Calculated properties

NbSiAs, (100) surface slab, ca. 10 Å thick
functional: DFT-PBEsol
density of states within about 0.2 eV of the Fermi level: 0.406 states/eV per atom

monoclinic titanium(II) oxide
functional: DFT (LDA)
density of states within about 0.2 eV of the Fermi level: 0.408 states/eV per atom

Au₂NiPd (space group No. 123)
functional: RPBE
density of states within about 0.2 eV of the Fermi level: 1.173 states/eV per atom
mean Fermi velocity: 2.752 10⁵ m/s
spin polarisation near the Fermi level: -63.17 %
largest spin moment on one atom: 0.485 μB

Ni₂FeMn (space group No. 119), (100) surface plane, t_film = 3.5 Å
functional: DFT-PBEsol
remark: not the ground state; doubtful
density of states within about 0.2 eV of the Fermi level: 1.029 states/eV per atom